Compound, Space group, Functional, Result
MoNb3W4, "Cm, #8", DFT (r2SCAN), mean interatomic distance between molybdenum and its 8 nearest neighbouring atoms 2.773 Å; mean interatomic distance between niobium and its 8 nearest neighbouring atoms 2.784 Å
WMo4Ta, "Amm2, #38", DFT (r2SCAN), mean interatomic distance between molybdenum and its 8 nearest neighbouring atoms 2.748 Å
WMoV3, "Cmcm, #63", DFT (r2SCAN), mean interatomic distance between molybdenum and its 8 nearest neighbouring atoms 2.640 Å